{"compound": "WZn₂O₄", "space_group": "#44", "method": "r²SCAN", "B_0 [GPa]": 182}
{"compound": "Fe₃V₃C", "space_group": "#227", "method": "r²SCAN", "B_0 [GPa]": 193}
{"compound": "CuAlTe2", "space_group": "I-42d", "method": "r²SCAN", "B_0 [GPa]": 56}
{"compound": "V₂Ni₂O₇", "space_group": "#14", "method": "r²SCAN", "B_0 [GPa]": 120}
{"compound": "Ba3NbAs3O", "space_group": "Pnma", "method": "r²SCAN", "B_0 [GPa]": 41}
{"compound": "ThLu₃", "space_group": "#194", "method": "r²SCAN", "B_0 [GPa]": 47}
{"compound": "GaY₅Te₄", "space_group": "#87", "method": "r²SCAN+rVV10", "B_0 [GPa]": 64}
{"compound": "GaInZn₃O₆", "space_group": "#160", "method": "r²SCAN", "B_0 [GPa]": 167}